## zinc at the Σ5 (210)[001] symmetric tilt grain boundary in fcc iridium, substitutional at an Ir site 3.7 Å from the GB plane, one solute per 0.83 nm²
DFT (r2SCAN) results
remark: this method missed its lab check
dopant or impurity segregation energy, bulk Ir substitutional site as zero (negative if trapped): -0.14 eV

## N on O's site in amorphous In-Ga-Zn oxide (In:Ga:Zn = 1:4:1), at an O site originally bonded to Ga at 1.81 Å, Ga at 1.91 Å, In at 2.12 Å
DFT (r2SCAN) results
remark: a learned potential made the glass; not checked against measurements, and a related check on crystals missed; a single hole may be bound too weakly; one site in one model
trap depth E_c − E_t (+/0): 0.83 eV
trap depth E_c − E_t (0/-): 0.88 eV
trap level E_t − E_v (+/0): 0.73 eV
trap level E_t − E_v (0/-): 0.69 eV

## Ru(acac)3 adsorbed on Ru(0001) precovered with 1.3 acac per nm², 1.59 nm² cell, acac: acetylacetonate
r2SCAN+rVV10//rev-vdW-DF2 results
remark: the same calculation in rev-vdW-DF2 missed its lab check on clean surfaces
adsorption energy (negative values indicate binding): -2.99 eV
adsorption energy relative to that on the clean surface (positive = destabilized): 0.81 eV

## CdPd5Se (space group P4/mmm), geometry optimized at the r²SCAN level
r2SCAN + Boltzmann transport with a constant mean free path results
remark: this method missed its lab check; a component's sign depends on the scattering that is assumed; the bands' parts of the mean Hall coefficient nearly cancel, so unequal scattering could change even its sign
ordinary R_H (B ∥ a, B → 0, 295 K): 4.10 ×10⁻¹⁰ m³/C
low-field ordinary R_H (295 K, H ∥ c): -5.06 ×10⁻¹⁰ m³/C
ordinary Hall coefficient R_0 in the weak-field limit at 295 K, averaged over directions (negative for electron-like carriers): 1.05 ×10⁻¹⁰ m³/C

## H12Si108 model of a-Si:H with 10% H, reaction Si-H + H2O → Si-OH + H2 of one molecule with one Si-H bond, at one 1.5 Å bond picked as typical, with the attacked Si bonded to 2 H and 2 Si, and the leaving H to 1 Si, at the transition state
r2SCAN+rVV10 results
remark: a learned potential made the glass
partial-Hessian imaginary frequency (remaining host atoms fixed): 1224 cm^-1
Si–H distance for the scissile bond (attacked to departing atom): 1.79 angstrom
Si···O separation of the attacked centre and the guest molecule's O: 1.83 angstrom
O(molecule)–H(transferred) distance: 1.15 angstrom
leaving-H to transferred-H distance: 1.16 angstrom

## the gas-phase silylation RhH(CO)4 + Si2H6 → Rh(SiH3)(CO)4 + SiH4
ωB97X-D3(BJ) results
ΔS‡(298 K, 1 bar) relative to separated reactants on the singlet surface: -155.6 J/(mol K)
ZPE(TS) − ΣZPE(isolated reactants) for the singlet path: 0.3 kJ mol⁻¹

## InGaZnO4 (amorphous, quench rate = 3 K/ps), Ga atom (bonded to 6 O at 1.95 to 2.05 Å), quenched, defect-free, sample ID 5
DFT (r2SCAN) results
remark: such values missed their lab check; a learned potential made the glass; the sign means little, as η is near 1
nuclear quadrupole coupling constant C_Q of ⁷¹Ga: -7.5 MHz
asymmetry η_Q of the quadrupole coupling tensor: 0.91

## In-Ga-Zn oxide (amorphous, 1:3:2 metal atomic ratio), O atom (neighbours Ga at 1.87 Å (which has 4 O), Ga at 1.89 Å (6 O), In at 2.11 Å (5 O); 2.99 Å from the defect) at an O vacancy holding one H (charge -1; as H on metal; the missing O was bonded to 2 Ga and 1 Zn; nearest metals Zn at 1.9 Å, Ga at 2.0 Å, Ga at 2.7 Å, Ga at 3.2 Å and In at 3.4 Å)
DFT (r2SCAN) results
remark: not checked against measurements; a learned potential made the glass; metals trap two of the electrons, and in HSE06 such forms are almost never as stable as charge +1; without the cell's charged background, about 0.2 eV higher per unit of positive charge; with the core hole its sign may differ
initial-state O 1s binding energy relative to the average for oxygen in the defect-free film: -0.26 eV
O 1s binding energy shift without final-state effects, relative to the same atom in the absence of the defect: -0.41 eV

## CH3C(CH2)CH3 adsorbed on the Al/Co termination of CoAl(110)
detailed balance with unit sticking on optB88-vdW//rev-vdW-DF2 results
remark: the same calculation in rev-vdW-DF2 missed its lab check on binding energies
log10 of the desorption rate constant in s⁻¹ at 200 °C: 6.4
log10 of the desorption rate constant in s⁻¹ at 300 °C: 8.4
log10 of the desorption rate constant in s⁻¹ at 400 °C: 9.8

## gaseous SnBr3I, name: tribromoiodotin
PBE0-D3(BJ)//ωB97X-D3(BJ) results
remark: not checked against measurements; probably a little low, as the bonds to iodine come out too short
vertical electron affinity (VEA): 1.75 eV
anion VDE: 3.39 eV

## Si(111) terminated with one H per outermost Si atom, etch step (*Si)GeBr3 + Br(g) → *Si• + GeBr4(g) (Br• breaking the last Ge-Si back bond, from the Ge side), periodic surface cell, 1.15 nm² in area
r2SCAN+rVV10 results
remark: not checked against measurements; without the halogen atom's spin-orbit coupling
E_ads before reaction (negative = bound): -0.37 eV
overall reaction energy, separated reactants to separated products: -0.48 eV
ΔE from separated reactants to adsorbed products, prior to desorption: -0.85 eV

## α-cristobalite SiO2(101) surface with 4.9 single silanol groups per nm², Ru atom (in a molecule with no bond to the surface; bonded to 10 C) of intact adsorbed (benzene)(1,3-cyclohexadiene)ruthenium, adsorbate coverage of 0.61 per nm²
HSE06 ΔSCF on r2SCAN+rVV10 geometries results
remark: not checked against measurements; less sure for a transition metal in a compound
core-level Ru 3d5/2 binding-energy shift (relative to Ru bonded to 10 C in gaseous Ru(C6H6)(chd)): 0.15 eV